{"compound": "Cr4AlCuS8", "space_group": "#216", "method": "r2SCAN", "mean-field transition temperature TMF [K]": 118, "Weiss temperature θW [K]": 85, "magnon bandwidth W [meV]": 30, "maximum magnon velocity [km s⁻¹]": 2.0}